Computed values

MgAl in Fd-3m, in the LiAl lattice | PBEsol | lowest optical-branch frequency at the BZ center (negative for an imaginary mode): 243.6 cm⁻¹
AgCu2Sn in P-6m2 | PBEsol | out-of-plane (c-axis) ρλ product: 8.013 10⁻¹⁶ Ω m²
GaBAs2 in R3m, ε_biax = +2.4% in the (0001) plane, all other strains zero | PET-OMat-S (machine-learned potential) | E_strain: 12.00 meV/atom | average in-plane normal stress (+ tensile, − compressive): 4.059 GPa
defect chalcopyrite ZnGa2S4 in I-4 | PBEsol | elastic-constant Debye temperature TD: 339.3 K